First-principles data

Au₃Ga₄La in P4/mmm by DFT-r2SCAN => CIELAB lightness L* 82, CIE a* -5, b* value 1, C* value in CIELAB color space 5
La₂Mg₉Sr in R3̄m by DFT-r2SCAN => CIELAB lightness L* 85, CIE a* 5, b* value 0.00, C* value in CIELAB color space 5
As₂MoNi in P6₃/mmc by DFT-r2SCAN => CIELAB lightness L* 77, CIE a* -3, b* value 3, C* value in CIELAB color space 4
Al₂IrLa in R3̄m by DFT-r2SCAN => CIELAB lightness L* 74, CIE a* 6, b* value -1, C* value in CIELAB color space 6
Al₄AuCa in Cmcm by DFT-r2SCAN => CIELAB lightness L* 83, CIE a* 1, b* value -2, C* value in CIELAB color space 2
AuCu₅Ge in Cmmm by DFT-r2SCAN => CIELAB lightness L* 84, CIE a* 1, b* value 12, C* value in CIELAB color space 12
Al₂BIr₆ in Fm3̄m by DFT-r2SCAN => CIELAB lightness L* 77, CIE a* -2, b* value -11, C* value in CIELAB color space 11
Ag₄Ba₃Zn₂ in C2/m by DFT-r2SCAN => CIELAB lightness L* 83, CIE a* 1, b* value 1, C* value in CIELAB color space 1